Within r2SCAN, the (210) surface plane of C15 ZrW2 is found to have a work function φ of 3.74 eV.

Within r2SCAN, the (120) surface plane of Rb3W2N5 in I4_1, No. 80 is found to have a work function φ of 3.69 eV.

Within r2SCAN, the (100) surface of Sc2Te in Pnma is found to have a work function φ of 3.74 eV.

The (102) surface plane of SrCa3Cu in P2_1/m, No. 11 was studied in r2SCAN, where its work function φ equals 2.79 eV.

Within PBEsol, the (001) surface of TiV2C2 in Immm is found to have a work function φ of 2.65 eV.

The (100) surface plane of AuRuTe4 in P2/m, No. 10 was studied in r2SCAN, where its work function φ equals 5.10 eV.

Experimentally, Ti (P63/mmc) has a work function of 4.3 eV (approximate value). The (10-10) surface of α-Ti in P63/mmc was studied in r²SCAN+rVV10, where its work function φ equals 3.95 eV.

Within r2SCAN, the (110) surface plane of L21 Co2VAl is found to have a work function φ of 4.78 eV.

Within r2SCAN, the (110) surface plane of RhCuBe2 in P4/mmm, No. 123 is found to have a work function φ of 4.53 eV.

Within r2SCAN, the (215) surface of Hf4TaOs5 in P4/mmm is found to have a work function φ of 3.77 eV.

Within r²SCAN+rVV10, the (130) surface plane of Bi3SnS6 in Cmc2_1, No. 36 is found to have a work function φ of 5.02 eV.

Within r2SCAN, the (010) surface of Co2Ni5 in C2/c is found to have a work function φ of 4.75 eV.